Computed values

charge-compensated La-doped tetragonal ZrO2 (P42/nmc) with La on 6.25% of cation sites and vacancies on 1.56% of O sites (clamped to the polar phase's (111) plane at +3% biaxial strain, in its own lowest orientation, one quasi-random Zr30La2O63 cell) was studied in r²SCAN+rVV10 (remark: this method missed its lab check; the tetragonal cell is distorted, and is tetragonal only on average; linear only in small fields), where its mean static permittivity (at fixed strain) equals 43.1, its static permittivity normal to the film (at fixed strain, with its fourfold axis at about 55° to the film's normal) equals 24.8, its lowest principal static permittivity (at fixed strain) equals 20.9, its middle principal static permittivity (at fixed strain) equals 29.6 and its highest principal static permittivity (at fixed strain) equals 78.9.